Simulation summary

Crystal	Space group	Theory	Hyperbolic spectral bandwidth Δ(ħω) [eV]	Mean ε2 over 800–2500 nm (interband only, no Drude term)
Ta4W3Rh	Pmmm	r²SCAN	0.00	51
Y2NiPt	Amm2	r²SCAN	0.00	29
LaPd2In	Pmma	r²SCAN	0.00	32
Zr2RuCu	P4/mmm	r²SCAN	0.00	31
Ni5ZnB2	Immm	r²SCAN	0.00	51
La5Rh2Pt2	Cmce	r²SCAN	0.00	49
CuMgZn2S4	I-42m	r²SCAN	0.00	3.2
Sr2Rh3ZnSb4	P-4m2	r²SCAN	0.00	27
In	I41/acd	r²SCAN	0.00	78
Mg8NiIn5	I-4	r²SCAN	0.00	97
CaAu2GaAl	I-4m2	r²SCAN	0.00	28
Ca2Mg3Pt2Ga	Cm	r²SCAN	0.00	40
Au2ZnGa2	P-3m1	r²SCAN	0.00	36
NiScS2	P3m1	r²SCAN	0.10	5.1
Th3PaSe4	I4/mmm	r²SCAN+rVV10	0.00	46
SrMg4In4	P42/nmc	r²SCAN	0.00	54